Compound & Space group & System & Functional & Result \\
\hline
Ga3Al2O6(AsO4) & R-3 & - & r2SCAN meta-GGA & density 5.14 g/cm3; energy relative to competing phases 85 meV atom⁻¹; cohesive energy (E$_{coh}$) 5.16 eV per atom \\
W$_{2}$Mo$_{2}$C$_{3}$ & Pmn2$_{1}$, No. 31 & (021)-oriented surface & r2SCAN meta-GGA & E$_{surf}$ 3.24 J/m^2 \\